First-principles data

Calculations on a single Ir adatom at a B step (with a triangular microfacet) of Pt(111) with transition-state theory on PBEsol (remark: the same calculation in r2SCAN+rVV10 missed its lab check on barriers; functionals disagree on its spin) yield a periphery-diffusion hopping rate per path along the foot of the step at 25 °C of 0.0095 s⁻¹, a periphery-diffusion hopping rate per path along the foot of the step at 100 °C of 6.9 s⁻¹, a periphery-diffusion hopping rate per path along the foot of the step at 250 °C of 13000 s⁻¹ and a periphery-diffusion hopping rate per path along the foot of the step at 400 °C of 820000 s⁻¹.